Q: What does DFT-PBEsol give for tetragonal Mn4Co2SnSi (P-4m2, #115) (1 + 1 superlattice) (remark: doubtful)?
A: The DOS within ~0.4 eV of E_F is 0.815 states/eV per atom, the DOS spin polarization near E_F is 48.17 % and the largest on-site spin moment is 3.006 μ_B.

Task: estimate the SCAN result for orthorhombic MgAlGaSe4 (P222, #16) (3 + 3 superlattice) (remark: doubtful).
Answer: orientationally averaged effective hole mass (harmonic average) 1.158 m_0

Q: What does optB86b-vdW give for zinc-blende cobalt mononitride?
A: The DOS within ~0.4 eV of E_F is 0.722 states/eV per atom.

Q: What does rev-vdW-DF2 give for Al2SeSBr2 (Pm)?
A: The electron effective mass is 0.26 m_0.

Q: What does PET-OMat-S (machine-learned potential) give for orthorhombic ZrScCu2Si2 (Pmn2_1, #31) (2 + 2 superlattice)?
A: The E_f is -0.66 eV/atom.

Task: estimate the DFT-r2SCAN result for cubic Mg2YAg (F-43m, #216).
Answer: lattice constant a 7.087 Å, ρ 4.580 g cm⁻³, ⟨d_NN⟩ 3.069 Å and average distance between Mg and its 8 nearest neighbours 3.069 Å

Task: estimate the BEEF-vdW result for Li2Au2Ni (Pmmn) (2 + 2 superlattice).
Answer: DOS spin polarization near E_F -21.33 %

Task: estimate the DFT-r2SCAN result for tetragonal MoCo2Ga (I4/mmm, #139).
Answer: magnetic moment per atom 0.27 μB per atom

Task: estimate the DFT-r2SCAN result for tetragonal CePt4 (I4/mmm, #139).
Answer: volume 18.4 A^3/atom

Q: What does DFT-r2SCAN give for tetragonal Ni2ZnHgGa2 (P-4m2, #115) (2 + 2 superlattice)?
A: The calculated bandgap energy is 0.00 eV.

Q: What does PBEsol+SOC give for monoclinic Na2TiCrSe4 (P2/m, #10)?
A: The DOS within ~0.4 eV of E_F is 0.429 states/eV per atom, the largest on-site spin moment is 3.146 μ_B and the highest atom-resolved orbital moment m_L in absolute value is 0.020 μ_B.

Measurements on HfSe2 (P-3m1) find a band gap of 1.1 eV.
Task: estimate the sX-LDA result for CdI2-type hafnium diselenide.
Answer: calculated bandgap energy 0.65 eV

Q: What does DFT-PBEsol give for rhombohedral AgInSeTe (R3m, #160)?
A: The E_f is -0.22 eV/atom.

Q: What does PET-OMat-S (machine-learned potential) give for orthorhombic CaUSi4 (Pmma, #51) (2 + 2 superlattice) (remark: not the ground state)?
A: The E_f is -0.30 eV/atom.

Q: What does SevenNet-0 (machine-learned potential) give for orthorhombic YCo2Ge (Cmcm, #63)?
A: The volume is 16.2 A^3/atom.

Q: What does DFT-r2SCAN give for tetragonal VSnO4 (P-42_1m, #113) (2 + 2 superlattice)?
A: The ρ is 5.932 g cm⁻³, the ⟨d_NN⟩ is 1.927 Å, the lattice constant a is 4.590 Å, the c is 6.208 Å, the average distance between Sn and its 6 nearest neighbours is 2.057 Å and the average distance between V and its 6 nearest neighbours is 1.941 Å.